Computed values

According to PBEsol, the band of the bend of CH bonded to two C and Hf (the 2nd highest in wavenumber of 6 such; one mode per cell) at the reacting site before the step O-Hf(C5H5)(NMe2)(OH)* + H2O → O-Hf(C5H5)(OH)2* + HNMe2 (earlier: HfCp(NMe2)3 binds at O-H and loses NMe2 as HNMe2, then H2O replaces the grafted group's NMe2 with OH, releasing HNMe2) on (101)-oriented alpha-cristobalite SiO2 with 4.9 Q3 Si-OH surface sites per nm² (1.6 nm² supercell) (remark: such values missed their lab check in r2SCAN+rVV10) has a wave number (harmonic) of 1227 cm⁻¹.
According to r2SCAN+rVV10, an unsupported 8-cation-layer HfO2 (110) slab cleaved from the tetragonal P42/nmc phase (indexed using lattice constants 3.6 × 3.6 × 5.2 Å, uncoated, variable-cell relaxation in plane, as-cut area basis) (remark: not checked against measurements) has an average nearest-neighbour bond length in cation plane 1 starting from the higher-vacuum-level face of 2.051 angstrom, an average nearest-neighbour bond length in cation plane 2 starting from the higher-vacuum-level face of 2.124 angstrom, an average nearest-neighbour bond length in cation plane 3 starting from the higher-vacuum-level face of 2.148 angstrom, an average nearest-neighbour bond length in cation plane 4 starting from the higher-vacuum-level face of 2.146 angstrom, an average nearest-neighbour bond length in cation plane 5 starting from the higher-vacuum-level face of 2.145 angstrom and an average nearest-neighbour bond length in cation plane 6 starting from the higher-vacuum-level face of 2.147 angstrom.